{"compound": "(100) Ag2In3 surface", "space_group": "P4/mbm", "system": "film thickness 11.2 Å", "method": "r2SCAN", "average nearest-neighbor distance [Å]": 2.810, "slab thickness between the outermost nuclei [Å]": 9.359, "minimum interatomic distance [Å]": 2.636}